Calculated properties

With PBE, we obtain for a (010)-oriented GeNi2Si surface in Pmc2_1, No. 26 (11.3 Å slab) (remark: doubtful: it includes the strain energy of another functional's geometry) a γ_surf of 2.07 J m-2. With PET-OMat-S (machine-learned potential), we obtain for the (110) surface of TaRuNiAl in P4mm (4.2 Å film) a γ_surf of 1.85 J m-2. Calculations on a (001)-oriented GeSiTi surface in C2/c, No. 15 (10.7 Å slab) with RPBE (remark: doubtful: it includes the strain energy of another functional's geometry) yield a γ_surf of 1.40 J m-2. Calculations on a (010)-oriented MoW surface in Cmmm, No. 65 (8.9 Å slab) with PBEsol yield a γ_surf of 3.33 J m-2. With MACE-MPA-0 (machine-learned potential), we obtain for a (11-20)-oriented B4ReV surface in P-6m2, No. 187 (5.7 Å slab) a γ_surf of 2.76 J m-2. With MACE-MPA-0 (machine-learned potential), we obtain for a (001)-oriented B33 NiZr surface (8.1 Å slab) a γ_surf of 1.75 J m-2. With PET-OMAD-S (machine-learned potential), we obtain for a (010)-oriented Mo2NbTi surface in Imm2, No. 44 (6.6 Å slab) a γ_surf of 2.54 J m-2. Calculations on the (0001) surface of beta-Sn3N4 in P63/m (5.2 Å film) with MACE-MPA-0 (machine-learned potential) yield a γ_surf of 1.35 J m-2. With r2SCAN, we obtain for the (100) surface of Sr2Pt2Cd in Immm (9.1 Å film) (remark: doubtful: it includes the strain energy of another functional's geometry) a γ_surf of 0.79 J m-2. Calculations on a (100)-oriented monoclinic gallia surface (6.1 Å slab) with r2SCAN (remark: doubtful: it includes the strain energy of another functional's geometry) yield a γ_surf of 0.68 J m-2. With PBEsol, we obtain for a (100)-oriented Cd2HgSSe2 surface in Imm2, No. 44 (4.3 Å slab) a γ_surf of 0.27 J m-2. Calculations on a (100)-oriented Cu2Se2Tl surface in I4/mmm, No. 139 (7.6 Å slab) with PET-MAD-S 1.6 (machine-learned potential) yield a γ_surf of 0.42 J m-2. Calculations on a (010)-oriented AsMn2P surface in Pmc2_1, No. 26 (17.7 Å slab) with PET-OMat-S (machine-learned potential) yield a γ_surf of 1.76 J m-2. Calculations on the (11-20) surface of CuInS2 (copper indium sulfide) in P6_3/mmc, No. 194 (9.8 Å slab) with PBE yield a γ_surf of 0.30 J m-2. With LDA, we obtain for a (0001)-oriented Mn3Sn surface in P6_3/mmc, No. 194 (8.6 Å slab) (remark: doubtful: it includes the strain energy of another functional's geometry) a γ_surf of 2.27 J m-2. Calculations on the (010) surface of alpha-TiO in C2/m (4.1 Å film) with MACE-MPA-0 (machine-learned potential) yield a γ_surf of 0.93 J m-2. With PBEsol, we obtain for a (101)-oriented MoSi4W surface in P4/mmm, No. 123 (8.9 Å slab) a γ_surf of 2.49 J m-2. Calculations on the (010) surface of WMo2C3 in Cm (4.3 Å film) with r2SCAN yield a γ_surf of 3.72 J m-2. Calculations on the (110) surface of TaAs2 (tantalum diarsenide) in C2/m, No. 12 (6.2 Å slab) with PBEsol yield a γ_surf of 1.55 J m-2. With r2SCAN, we obtain for a (100)-oriented CHfSiTi surface in Pmn2_1, No. 31 (7.6 Å slab) (remark: doubtful: it includes the strain energy of another functional's geometry) a γ_surf of 1.82 J m-2. With PBE, we obtain for a (10-10)-oriented AlIn5N6 surface in P31m, No. 157 (5.3 Å slab) a γ_surf of 1.39 J m-2. Calculations on the (001) surface of rock-salt HfN in Fm-3m (11.4 Å film) with LDA yield a γ_surf of 1.95 J m-2. Calculations on a (110)-oriented C2NbSiTa2 surface in I4mm, No. 107 (6.6 Å slab) with PET-OMat-S (machine-learned potential) yield a γ_surf of 1.64 J m-2. Experiment gives Cu (Fm-3m) a mean surface energy of 1.72 J/m² (at melting point). Calculations on a (0001)-oriented hcp copper surface (4.1 Å slab) with r2SCAN yield a γ_surf of 1.49 J m-2. Calculations on the (001) surface of ZnS (zinc(II) sulfide) in P4_2/mnm, No. 136 (15.2 Å slab) with PBE (remark: doubtful: it includes the strain energy of another functional's geometry) yield a γ_surf of 0.54 J m-2. Experimentally, the (110) surface of GaAs (F-43m) has a surface energy of 0.87 J/m² ((110) face, fracture energy, fracture experiments). With PBEsol, we obtain for the (110) surface of GaAs (gallium(III) arsenide) (8.0 Å slab) a γ_surf of 0.68 J m-2. Calculations on a (010)-oriented Mg3O4Zn surface in C2/m, No. 12 (7.6 Å slab) with PBE+D3(BJ) (remark: doubtful: it includes the strain energy of another functional's geometry) yield a γ_surf of 2.46 J m-2. Calculations on a (100)-oriented CoFeNi surface in C2/m, No. 12 (6.0 Å slab) with PBEsol yield a γ_surf of 2.32 J m-2. With PBE+D3, we obtain for the (110) surface of double perovskite Cs2AgInF6 in Fm-3m (6.4 Å film) (remark: doubtful: it includes the strain energy of another functional's geometry) a γ_surf of 0.50 J m-2. With PBEsol, we obtain for a (010)-oriented beta-platinum diiodide surface in P2_1/c, No. 14 (17.0 Å slab) a γ_surf of 0.45 J m-2. Calculations on a (110)-oriented S4SnZr surface in Imma, No. 74 (10.2 Å slab) with PBE (remark: doubtful: it includes the strain energy of another functional's geometry) yield a γ_surf of 0.27 J m-2. In experiments on TiO2 (rutile, P42/mnm), the mean surface energy is 2.2 J/m² (calorimetry). With Buckingham (force field), we obtain for the (010) surface of TiO2 (titania) in Pnma, No. 62 (9.2 Å slab) (remark: doubtful) a γ_surf of 0.93 J m-2.